| Formula | Case | Method | Remark | b(⁹¹Zr) (axial hf coupling, A∥ = a + 2b) [MHz] |
|---|---|---|---|---|
| baddeleyite (ZrO₂) | F replacing O next to Mg replacing Zr, charge 0, spin 1/2, on the O site with 3 Zr at a mean 2.09 Å, about C1 symmetry, nucleus: Zr with 7 O at 2.03 to 2.26 Å, 2.2 Å from the atom with the most spin | DD-PBE0 on HSE06 geometries | this charge is never the stable one; the isotropic part lacks core polarization | 0.58 |